DFT results

We ran DFT-r2SCAN on O_i near the HfO₂/GaN(0001) interface (4.4 Å from interface 2 into the amorphous HfO₂, N-polar (0001̄) GaN/HfO₂, 3 Hf + 1 O neighbours in charge state 0, 4 Hf in charge state -2) (remark: one site in one model; a metastable level in HSE06; not converged with the cell's size; the same calculation in HSE06 missed its lab check) and found that its defect transition level (-1/-2) above EV of GaN is 0.08 eV.
When a substitutional Au dopant next to F in an interstitial position in diamond cubic Si [Fd3̄m] (minimum-energy configuration at every charge state) is calculated with DFT-HSE06, the relaxation volume for q = -1, EF at the VBM is 16.0 Å^3, the relaxation volume at charge -1, Fermi level at the bottom of the conduction band is 18.8 Å^3, the biaxial strain coefficient of the defect formation energy ((001) plane, tensile positive), lowest value over all orientations, charge state -1, Fermi energy at the valence-band edge is -126 meV/%, the max. slope of formation energy vs. (001) biaxial tensile strain across orientational variants of the defect, q = -1, EF = VBM is -122 meV/%, the strain derivative of the defect formation energy for uniaxial stress along [110] (tensile strain positive), charge state -1, EF at the VBM, minimum over defect orientations is -123 meV/% and the maximum strain derivative of the defect formation energy over orientations, uniaxial tension along [110], charge state -1, Fermi level at the VBM is 10 meV/%.
We ran r2SCAN on HSE06 geometries on B incorporated on the C sublattice next to S incorporated on the C sublattice in 4H-SiC (4H polytype, charge 0, spin 1/2, on the hexagonal site of C and the quasi-cubic site of C, about C1 symmetry, nucleus: Si with 4 C at 1.88 to 1.89 Å, 2.72 Å from the atom with the most spin) (remark: probably depends on the cell's size; rough, as it's sensitive to the k-mesh; the isotropic part lacks core polarization) and found that its isotropic HFCC of ²⁹Si is -28.8 MHz and its b(²⁹Si) (A∥ = a + 2b) is -1.61 MHz.
When the gas-phase protolysis ScCp2Cl + HI → ScCpClI + CpH is calculated with ωB97X-D3(BJ), the first reactant's reacting Sc–C bond length is 2.44 Å, the Mayer bond order of the reacting Sc-C bond in the first reactant is 1.82, the Hirshfeld charge of Sc in the first reactant is 0.44 e, the second reactant's reacting H–I bond length is 1.61 Å and the Mayer bond order (MBO) of the reactive H–I bond in the second reactant is 0.99.
When a Sc monovacancy next to H in an interstitial position in cubic Sc₂O₃ [Ia3̄] (charge 0, C1 symmetry, local vibrational mode: the 4th highest of 4, a bend or wag of H across its bond to O) is calculated with DFT-r2SCAN (remark: may lie within the host's longitudinal optical band), the harmonic vibrational frequency is 739 1/cm and the ¹⁸O-labelled mode wavenumber in the harmonic approximation (label replacing one ¹⁶O at 0.98 Å from the H of the defect) is 736 1/cm.
When C incorporated on the S sublattice next to Re incorporated on the Mo sublattice in 2H-MoS₂ [P6₃/mmc] (2H polytype, at the measured lattice, charge -1, Cs symmetry, local vibrational mode: the highest of 3, mainly a stretch of Re-C) is calculated with DFT-r2SCAN, the harmonic vibrational frequency is 633 1/cm and the harmonic wavenumber ν̃ with the defect's carbon-12 atom replaced by carbon-13 is 609 1/cm.
When Hf on Si's site next to Si on N's site in β-Si3N4 [P63/m] (charge 0, spin 1/2, on the N site with 3 Si at a mean 1.74 Å, about C1 symmetry, nucleus: Si with 4 N at 1.71 to 1.76 Å, 3.49 Å from the atom with the most spin) is calculated with PBEsol on HSE06 geometries, the Voronoi spin population of the atom is 0.003 electrons.
When Sn(NMe2)4 adsorbed on bare Pd(111) (molecularly adsorbed at 0.95 per nm²) is calculated with r2SCAN+rVV10 (remark: partly dissociated, with a bond stretched by over 18%), the Q_Bader(adsorbate), net is 0.17 e and the Δφ upon adsorption is -1.21 eV.
We ran r2SCAN+rVV10 on a C atom (bonded to 3 H and N; one of 4 alike) of intact adsorbed W(NtBu)2(NMe2)2 on HfO₂(1̄11) (monoclinic, hydroxylated, 2.3 terminal OH nm⁻² + 2.3 bridging OH nm⁻²) (at a coverage of 0.57/nm²) (remark: at best metastable, as a reacted form is lower) and found that its smallest bonded C–H distance is 1.08 Å, its max. C-H bond distance is 1.10 Å, its internuclear distance of the carbon-nitrogen bond is 1.47 Å and its height along the surface normal, measured from the adsorbate-free slab's topmost heavy atom is 1.3 Å.
When a C atom (in C11H10Co2O5; bonded to 2 C and 2 Co) of the adsorbed product of the step CCTBA → CO* + C11H10Co2O5* (CCTBA dissociates at its Co-C bond) on clean α-Al₂O₃(0001) surface (at a coverage of 0.73/nm²) is calculated with r2SCAN+rVV10 (remark: the product may have lower forms), the shortest C–C bond length is 1.33 Å, the upper end of the C–C bond-length range is 1.51 Å, the smallest bonded C–Co distance is 1.94 Å, the max. C-Co bond distance is 2.06 Å and the height along the surface normal, measured from the adsorbate-free slab's topmost heavy atom is 3.5 Å.
We ran DD-r2SCAN on C on O's site next to Y on Zr's site in HfZrO4 [Pc] (an ordered alloy, in its lowest form at each charge) (remark: not checked against measurements) and found that its lowest principal value of the defect elastic dipole, q = -1, Fermi energy at the valence-band maximum (expansion positive) is 6.3 eV, its elastic dipole P_mid (intermediate eigenvalue, positive for outward expansion of the crystal), charge -1, EF = VBM is 11.7 eV and its largest principal value of the elastic dipole tensor in charge state -1 with the Fermi level at the VBM (positive for lattice expansion) is 24.3 eV.
When Sbᵢ diffusion in V₂N [P3̄1m] is calculated with RPBE on r2SCAN geometries (remark: not checked against measurements), the in-plane migration barrier, (001) plane is 2.51 eV, the upper bound on the 3D migration barrier is 3.05 eV and the solution energy at the highest saddle point, relative to bulk Sb is 9.48 eV.
We ran HSE06 on r2SCAN geometries on an O atom (bonded to 1 In and 2 Ga at 1.83 to 2.18 Å) (the higher in coupling of 2 such) in a-InGaO (In:Ga = 1:2) (quenched, defect-free, sample ID 8) (remark: such values missed their lab check; a learned potential made the glass) and found that its oxygen-17 quadrupolar coupling C_Q is 6.49 MHz.
When the band of the antisymmetric C-H stretch of CH3 bonded to C (6 modes per cell) at the reacting site after the step SiH3(NiPr2) → SiH3* + NiPr2* on pristine Ru(0001) (cell covering 1.0 square nanometres) is calculated with rev-vdW-DF2 (remark: such values missed their lab check in r2SCAN+rVV10; the product may have lower forms), the harmonic band position averaged over modes with intensities as weights is 3031 1/cm.
We ran DFT-PBEsol on the band of the rock of CH3 bonded to Al (2 modes per cell) at the reacting site before the step O-AlMe(OiPr)* + H2O → O-Al(OH)(OiPr)* + CH4 (earlier: AlMe2(OiPr) monomer binds at O-H and loses Me as CH4) on OH-terminated amorphous InGaZnO₄ (6.9 OH nm⁻²) (cell covering 1.2 square nanometres) (remark: such values missed their lab check in r2SCAN+rVV10; one small patch, and a learned potential made the glass) and found that its harmonic band position averaged over modes with intensities as weights is 645 1/cm.
When Si₂Cl₆ adsorbed on Ge(100)-(2×1) with one OH and one H per dimer, all OH on the same side of the row (molecularly adsorbed at 0.78 per nm²) is calculated with rev-vdW-DF2//r2SCAN+rVV10 (remark: not checked against measurements; partly dissociated, with a bond stretched by over 18%), the E_ads (negative for stable adsorption) is -0.77 eV.
When the gas-phase ion-pair formation e⁻ + Hf(NiPr2)(OMe)3 → Hf(OMe)3⁻ + NiPr2⁺ (rearranged) + e⁻ is calculated with ωB97M-V//ωB97X-D3(BJ) (remark: not checked against measurements), the thermochemical threshold at 0 K is 8.28 eV.
We ran LAK with a full core hole on r2SCAN geometries on an O atom (neighbours Ga at 1.81 Å (which has 4 O), Ga at 1.88 Å (5 O), In at 2.10 Å (6 O); 3.44 Å from the defect) at an O vacancy (charge 0; the missing O was bonded to 3 In and 1 Ga; nearest metals In at 1.9 Å, In at 2.1 Å, In at 2.4 Å, Ga at 2.4 Å and Ga at 3.7 Å) in amorphous In-Ga-Zn oxide (In:Ga:Zn = 3:2:1) (remark: such values missed their lab check; a learned potential made the glass; it may ionize in a larger cell) and found that its chemical shift of the O K absorption edge onset vs. the same atom with the defect absent is -0.10 eV and its E_centroid(with defect) − E_centroid(without defect) for the same atom's O K-edge absorption is 0.11 eV.
We ran harmonic transition-state theory on RPBE//rev-vdW-DF2 on the reaction Ir(hfac)(CO)2* → Ir(CF3C(O)CC(CF3)O)(CO)2* + H* on Ir(211) precovered with 7.7 NH per nm² (1.82 nm² cell, hfac: hexafluoroacetylacetonate) (remark: an adsorbed state may be short-lived; it may split as it lands; the barrier may be far too high, as the path may not begin at the reactant's lowest pose; may be too fast, as any rise to the separated fragments isn't counted; the reactant is unbound in this method, so this means little) and found that its decadic logarithm of the forward rate coefficient in s⁻¹ at 200 °C is -13.2, its decadic logarithm of the forward rate coefficient in s⁻¹ at 300 °C is -8.8 and its decadic logarithm of the forward rate coefficient in s⁻¹ at 400 °C is -5.6.
When a vacant O site near the amorphous Al₂O₃/monolayer WSe₂ interface (a-Al₂O₃ side, 5.5 Å from interface 2, site with 3 Al nearest neighbors) is calculated with TASK (remark: one site in one model; a metastable level in HSE06; includes a wider rearrangement of the stack; an unsure charge correction; a lower structure may be missing; the same calculation in HSE06 missed its lab check), the ε(+2/+1) − E_VBM (monolayer WSe₂) is 1.37 eV.
When the second intermediate in the aqueous cleavage of the Si-Si bond of SiH2-SiH2 in the ring SiH2(SiH2)5 (a cluster model of amorphous silicon) by F⁻ (3 further explicit waters, etchant at 1 mol/L, associative path; at this point: with the bond broken and a new group on the center) is calculated with B3LYP-D4/C-PCM, the length of the Si–Si bond to the leaving group is 4.359 Å, the Si–F distance to the incoming group is 1.676 Å and the new bond–leaving group bond angle is 120 °.
We ran r2SCAN+rVV10 on the reaction O-WF5* + H2 → O-WHF4* + HF (co-reactant's ligand exchange; following O-H* + WF6 → O-WF5* + HF; the grafted W is bonded to one O of the surface) on α-cristobalite SiO₂(101) with 4.9 Q3 silanols (single Si-OH) per nm² (cell cross-section 1.63 nm² parallel to the surface) (remark: not checked against measurements) and found that its E_ads before reaction (negative = bound) is -0.08 eV, its reaction energy after desorption of the gaseous product, relative to the separated reactants is 1.53 eV, its reaction energy ΔE, separated reactants → adsorbed products (before desorption) is 0.96 eV and its ΔE_des of the gaseous product is 0.57 eV.
When Si segregated to the coincidence interface between Cu(001) and TiN(001) (A = 0.83 nm² per solute, coincidence lattice of 13:9 surface meshes, azimuthal rotation 33.7°, TiN strained by 1.5% and 1.5%) is calculated with DFT-PBEsol (remark: not checked against measurements; an idealized interface, with no sites tried inside the TiN), the impurity segregation energy from substitutional solution in bulk copper, energetically most favourable site (negative if bound) is -0.28 eV.
We ran PBEsol ΔSCF on r2SCAN+rVV10 geometries on a C atom (bonded to 3 H and N; one of 4 alike) of intact adsorbed SiMe2(NMe2)2 on anatase TiO₂(001) hydroxylated to 4.7 terminal OH groups/nm² (at a coverage of 0.78/nm²) (remark: not checked against measurements; the real surface's full reconstruction is left out; at best metastable, as a reacted form is lower) and found that its C 1s photoemission peak shift on the binding-energy scale, taking C coordinated to 3 H and one N in vapor-phase SiMe2(NMe2)2 as zero is -0.59 eV.
We ran r2SCAN+rVV10 on a shorted capacitor of wurtzite Al0.67Sc0.33N (0001) between Pt(111) electrodes (8 cation planes thick, ordered alloy with zigzag chains of the rarer cation, fcc Pt strained to fit the film, abrupt single-domain model, polarized from bottom to top, with one added N atom in the layer of cation plane 2 from the bottom, one per 55 Å², neutral cell, planes counted from the interface that the polarization points away from) (remark: not checked against measurements) and found that its local density of states at the Fermi energy in cation plane 7 is 0.011 per eV per cation and its local density of states at the Fermi energy in cation plane 8 is 0.017 per eV per cation.
We ran DFT-HSE06 on an Al atom (bonded to 4 O at 1.75 to 1.87 Å; 2.4 Å from the defect's centre; 0.1 Å into the amorphous Al2O3 from the interface) at an O vacancy with added H (charge +3; 1.6 Å into the amorphous Al2O3 from the interface) in a stack of a-Al₂O₃/(2̄01) β-Ga₂O₃ heterostructure (remark: one small model of the interface; the glass has partly ordered; includes a wider rearrangement of the stack; atoms move off their sites; the passivant doesn't stay bonded at the defect) and found that its IAO-derived net atomic charge q(Al) in the ground state is 1.36 e.
We ran LC-ωPBE-D3(BJ)/SMD//B3LYP-D4 on the aqueous cleavage of the Si-Ge bond of Si(GeH3)3-GeH3 (a cluster model of SiGe) by F⁻ with NH4⁺ (3 further explicit waters, etchant at 1 mol/L, its parts already together, associative path) (remark: this method missed its lab check) and found that its free energy of the product complex with respect to the isolated reactants at 25 °C is 23.4 kJ mol⁻¹.
We ran DFT-r2SCAN on a three-Ga-backed N dangling-bond trap near the Si₃N₄-on-GaN(11̄00) interface (1.1 Å inside the GaN at interface 2, Fermi level at GaN VBM, against molecular H₂) (remark: one site in one model; not checked against measurements) and found that its ΔEf (q = 0) from the H-terminated site is 2.26 eV and its ΔEf (q = -1) from the H-terminated site is 3.32 eV.
When an In atom (bonded to 5 O; 3.36 Å from the defect) at an O vacancy with one H 4.2 Å away (charge -1; as H on metal; the missing O was bonded to 1 In and 3 Zn; the metals nearest to the vacant site are Ga at 1.5 Å, In at 1.8 Å, Zn at 2.5 Å, Zn at 2.6 Å and Zn at 3.3 Å) in non-crystalline In–Ga–Zn oxide with [In]:[Ga]:[Zn] = 1:1:4 is calculated with DFT-r2SCAN (remark: not checked against measurements; a learned potential made the glass; metals trap two of the electrons, and in HSE06 such forms are almost never as stable as charge +1; without the cell's charged background, about 0.2 eV higher per unit of positive charge; with the core hole its sign may differ), the initial-state In 1s core-level binding energy shift relative to the In average in the defect-free film is 0.39 eV and the initial-state ΔBE(In 1s) vs. the same atom without the defect is 0.11 eV.
We ran PBEsol on HSE06 geometries on C on N's site next to Ga on Al's site in wurtzite AlN [P63mc] (charge 0, spin 1/2, about C1 symmetry, nucleus: Al with 3 N at 1.87 to 1.92 Å and 1 C at 1.95 Å, 1.95 Å from the atom with the most spin) (remark: the isotropic part lacks core polarization) and found that its ²⁷Al isotropic hyperfine coupling constant is -2.81 MHz and its axial part b of the aluminum-27 hyperfine interaction (A∥ = A_iso + 2b) is 6.05 MHz.
When a near-interface oxygen interstitial in a-Al₂O₃/bixbyite-In₂O₃(001) (site 2.7 Å deep on the a-Al₂O₃ side of interface 2, coordination 1 Al + 1 In + 1 O for q = +2, 2 Al + 2 In for q = -2) is calculated with DFT-r2SCAN (remark: one site in one model; a metastable level in HSE06; the glass itself may hold the carrier; its depth differs with its charge; the same calculation in HSE06 missed its lab check), the ε(+1/0) − E_VBM of bixbyite In₂O₃ is 0.48 eV.
When the aqueous cleavage of the In-P bond of In(OH)2(H2O)-PH2 (a cluster model of InP) by acid hydrolysis with H3O⁺ (no further explicit waters, etchant at 1 mol/L, hydrolysis) is calculated with r2SCAN-D4/SMD//B3LYP-D4 (remark: this method missed its lab check; the metal has fewer neighbors than in many solids, so may react far more easily than its film; the metal may hold too few waters; with so few waters the barrier may be far off; ωB97M-V's barriers on metals are below measured ones), the Gibbs energy of activation at 25 °C taken as the largest increase from the reactants or any preceding minimum is 97.7 kJ mol⁻¹ and the common logarithm of the transition-state theory (TST) rate per bond per second in 1 molar etchant at 25 °C is -4.3.